a-Ta2O5 with OH coverage of 4.7 nm⁻², surface O atom (bonded to H and Ta, and to Al of the adsorbate; 2.2 Å below the adsorbate-free surface's top heavy atom) beside the adsorbed product of the step O-H* + AlEt3 → O-AlEt2* + C2H6, θ = 0.79 nm⁻² by r2SCAN ΔSCF on r2SCAN+rVV10 geometries (remark: its lab check passed, but had no case like this; one small patch, and a learned potential made the glass; the surface is metastable, as it has a lower form; the product may have lower forms) => O 1s binding energy (referenced to the vacuum level of the adsorbate-free surface, calibrated to one measured line) 536.57 eV, XPS chemical shift of O 1s from the substrate component 1.34 eV, O 1s core-level shift excluding final-state screening, relative to the same line of the substrate 0.06 eV, ΔBE_final(O 1s) vs. substrate peak 1.28 eV
hydrogen-passivated Si(100)-2×1 surface with a single H on every dimer atom, Mn atom (in C7H9Mn; bonded to 5 C, and to Si of the surface) of the adsorbed product of the step Si-H* + Mn(EtCp)2 → Si-Mn(EtCp)* + EtCpH, θ = 0.85 nm⁻² by HSE06 ΔSCF on r2SCAN+rVV10 geometries (remark: not checked against measurements; the free molecule's spin state is unsure; the product may have lower forms; less sure, as electrons probably drifted into a level that the hole pulls down; about the mean of a spin-split line; less sure for a transition metal in a compound) => core-level Mn 2p3/2 binding-energy shift (relative to Mn bonded to 8 C in gaseous Mn(MeCp)(CO)3) -0.42 eV